Calculated properties

We ran vdW-DF on cubic Ca3CdO4 [#221] and found that its formation enthalpy is -2.82 eV atom⁻¹.
We ran LDA (VWN) on rhombohedral Nb2WMo4 [#160] and found that its D(E) averaged from about 0.2 eV below to about 0.2 eV above EF is 0.486 states/eV per atom.